First-principles data

* amorphous InGaZnO4, O atom (bonded to 1 In, 1 Ga and 2 Zn; 3.76 Å from the defect) at an O vacancy holding two H (charge +2; as one H on metal and a hydroxyl; the missing O was bonded to 2 In, 1 Ga and 1 Zn; nearest metals In at 2.0 Å, Zn at 2.1 Å, Ga at 2.3 Å, In at 2.8 Å and Zn at 3.2 Å): r2SCAN meta-GGA (remark: such values missed their lab check; a learned potential made the glass) ¹⁷O quadrupole coupling C_Q (eQV_zz/h) -2.87 MHz, quadrupolar asymmetry parameter η$_{Q}$ 0.75